Calculated properties

hybrid DFT (HSE06) run on scandium bismuth oxide ScBiO3 (Cc), -3% biaxial strain parallel to (001) finished: calculated band gap = 3.9 eV
MS-B86bl run on cesium mercury indium chloride CsHgInCl6 (P312) finished: volume = 37 Å³ per atom
PET-OMat-S (machine-learned potential) run on LaGaTeSe (Pmc2_1) finished: shear modulus (Hill average) = 31.40 GPa, Young's modulus (Hill average) = 78.34 GPa, highest zone-centre vibration of the computed cell = 187.0 cm⁻¹, energy of mixing from LaGaSe2 and LaGaTe2 in the Pmc21 structure = -1.302 meV/atom, Poisson's ratio (Hill average) = 0.247, longitudinal speed of sound in a polycrystal = 3.848 km/s
PBEsol0 run on GaAl2P2As (Imm2) finished: calculated band gap = 2.7 eV
DFT (r2SCAN) run on Y6Zn4GaSn intermetallic (C2/m) (remark: without LO-TO splitting) finished: highest zone-center phonon frequency = 183 cm⁻¹
SevenNet-0 (machine-learned potential) run on RbO2Cl (Cmcm), +1% biaxial strain in the (001) plane, other dimensions held (remark: doubtful: it relaxed to a cell whose proportions differ from the given one's by over 8%) finished: energy relative to the unstrained cell = 0.422 meV/atom, mean in-plane stress, positive in tension = 0.299 GPa
TM run on manganese nitride Mn6N (P-31m), +1.6% biaxial strain parallel to (0001) finished: volume = 10 Å³ per atom
DFT (PBEsol) run on calcium aluminum silicide CaAlSi (I4_1md) finished: density of states within about 0.2 eV of the Fermi level = 0.361 states/eV per atom, shear modulus (Hill average) = 43.95 GPa, Young's modulus (Hill average) = 107.3 GPa, elastic constant C11 = 110.0 GPa, elastic constant C12 = 27.75 GPa, elastic constant C13 = 38.50 GPa
DFT (LDA) run on Zn5S2SeTe2 (R3m), +1.5% uniaxial strain along [1-100] (remark: doubtful: the gap is so narrow that the bands may be crossed or inverted) finished: calculated smallest direct gap = 0.091 eV
DFT (r2SCAN) run on barium lanthanum zirconium oxide Ba2LaZrO6 (C2/m), uniaxial strain ε = -2.4% along [010] finished: lowest optical phonon at the zone centre (negative if imaginary) = 71.35 cm⁻¹
DFT (PBEsol) run on cesium aluminum vanadium telluride Cs2AlVTe4 (C2) finished: net magnetic moment = 0.2 μB per atom
rSCAN run on MgPtNiZn intermetallic (I-4m2) (remark: doubtful: it includes the strain energy of another functional's geometry) finished: formation energy = -0.5 eV per atom